DFT results

DFT (PBEsol) gives BaFe2TiO6 (R3) (+2% uniaxial strain along [0001], other dimensions held) (remark: doubtful) a m_e* of 5.06 mₑ.
GFN1-xTB (tight binding) predicts that GeSi5N8 (Pm) (+0.8% biaxial strain in the (010) plane) has a m_e* of 0.90 mₑ.
DFT (PBEsol) gives LuNbO4 (P-4m2, #115) (remark: doubtful) a m_e* of 0.58 mₑ.
DFT (PBE) gives YScAlN3 (Imm2, #44) (at 4 GPa) (remark: doubtful) a m_e* of 0.29 mₑ.
TPSS gives In8GeSiO16 (P-1, #2) (at 4 GPa) a m_e* of 0.21 mₑ.
PW91 predicts that Cs2TeSe2 (Cmc21, #36) (+1.6% uniaxial strain along [010]) has a m_e* of 0.55 mₑ.
rev-vdW-DF2 predicts that ScAlBN3 (Cmcm) (on the lattice of GaAlBN3) has a m_e* of 0.64 mₑ.
PBEsol+D3 predicts that Ga3PO7 (R3m, #160) has a m_e* of 0.32 mₑ.
DFT (PBE) gives γ-LiAlO2 (+1% biaxial strain in the (001) plane, other dimensions held) a m_e* of 0.47 mₑ.
LAK predicts that HfZrTi2O8 (C2/m, #12) has a m_e* of 1.01 mₑ.
DFT (PBEsol) gives 6H-SiC (-1% biaxial strain in the (0001) plane) (remark: doubtful: the result may have an error that comes from the set-up or the analysis) a m_e* of 0.63 mₑ. As measured, unstrained SiC (6H, P63mc) has an electron mass of 0.61 m_e.
optB88-vdW predicts that ScGaGeSiO7 (P1, #1) (-1% biaxial strain in the (001) plane) has a m_e* of 0.47 mₑ.
DFT (PBE) predicts that Al7As3PSb3 (P1, #1) (remark: doubtful) has a m_e* of 0.34 mₑ.
DFT-LDA predicts that Sc2Ge2S5 (P-3m1) has a m_e* of 0.36 mₑ.
GFN1-xTB (tight binding) gives B5NP4 (Cm, #8) a m_e* of 0.93 mₑ.
mBJ predicts that Sr2InVO6 (Fm-3m) (on the lattice of Sr2InTaO6) (remark: doubtful) has a m_e* of 3.52 mₑ.
DFT (PBEsol) predicts that BaCaC2O6 (R-3m, #166) has a m_e* of 0.76 mₑ.
DFT (PBEsol) gives Na4MoWO8 (F-43m, #216) (-1.2% uniaxial strain along [110]) (remark: doubtful) a m_e* of 7.47 mₑ.
DFT (PBE) gives AuGaO3 (C2/c, #15) a m_e* of 0.98 mₑ.
DFT (PBE) predicts that Pb3ZrTi2O9 (P4mm, #99) (+0.75% biaxial strain in the (001) plane) has a m_e* of 0.95 mₑ.
rev-vdW-DF2 predicts that Ge4SSe2Te (Pm, #6) has a m_e* of 0.25 mₑ.
DFT (PBEsol) gives ScIn2Al3N6 (P3m1, #156) a m_e* of 0.22 mₑ.
DFT (PBEsol) gives In2AlGaN4 (Cm, #8) (-0.5% biaxial strain in the (100) plane) a m_e* of 0.12 mₑ.
DFT (PBE) gives Pb2AlTaO6 (P4/mmm, #123) (remark: doubtful) a m_e* of 0.42 mₑ.
DFT-LDA predicts that In3ScN4 (P3m1) (on the lattice of In3AlN4) has a m_e* of 0.13 mₑ.
DFT (PBE) gives Zr3Si5C8 (P3m1) (+2% uniaxial strain along [0001], other dimensions held) a m_e* of 0.85 mₑ.
PBE+U predicts that SrCaSn2O6 (Imm2, #44) has a m_e* of 0.36 mₑ.
DFT (PBEsol) gives In2GaAl3N6 (Cm) a m_e* of 0.19 mₑ.
TASK predicts that Al4S3Se3 (P2/m, #10) (+1.5% uniaxial strain along [100]) has a m_e* of 0.34 mₑ.
rVV10 gives AlBN2 (Amm2) (at 1.5 GPa) a m_e* of 0.45 mₑ.
DFT-LDA gives α-PbO (+1.5% biaxial strain in the (001) plane) a m_e* of 0.28 mₑ.
DFT-LDA gives HfGeO4 (P-4m2, #115) a m_e* of 0.24 mₑ.